When Sc4Si3GeO14 (R-3m) is calculated with HSE, the optical absorption threshold at 10 per micron is 6.426 eV, the R(589 nm) is 10.50 %, the refractive index at 589 nm is 1.959, the imaginary part of the refractive index at 589 nm is 0.000, the refractive index at 193 nm is 2.555 and the imaginary part of the refractive index at 193 nm is 0.149.
We ran r²SCAN on V substituting for Cd in MgCdHgTe3 (P-4m2) (1 in 4) and found that its net spin magnetisation per cell is 2.999 Bohr magnetons and its largest atomic spin magnetic moment is 2.554 Bohr magnetons.
When the AuPt2Zn7(11-20) surface (P3m1) (6.4-Å-thick slab) is calculated with GGA-PBEsol, the specific surface energy is 1.02 J m-2.
We ran HISS on LiZrNiIn (F-43m) and found that its calculated maximum gap around the Fermi energy is 0.772 eV and its calculated HOMO-LUMO gap is 0.772 eV.
When selenium incorporated on the bromine sublattice (Se_Br) in Br2CdCl2Rb2 (I4/mmm) (sublattice concentration 1/10) is calculated with PBEsol+D3, the net spin magnetisation per cell is 1 Bohr magnetons and the largest atomic spin magnetic moment is 0.836 Bohr magnetons.
When Ir2PdSi2 (P4/mbm) is calculated with HSE12, the density of states N(E) averaged over approximately EF ± 0.4 eV is 0.237 states/eV per atom.
We ran LDA on AgBi2ClSe3 (P21/m) (remark: doubtful: it includes the strain energy of another functional's geometry) and found that its heat of formation is -0.46 eV per atom.
We ran r²SCAN on Mg4S7SeZn4 (Pm) and found that its a is 6.816 Å, its b is 3.929 Å and its c lattice constant is 12.85 Å.